Crystal; Case; Functional; Remark; Electron effective mass [m0]
monoclinic sodium azide; 4.5 GPa; rev-vdW-DF2; doubtful; 1.11
Sn2SSe; sheet; AM05; -; 0.19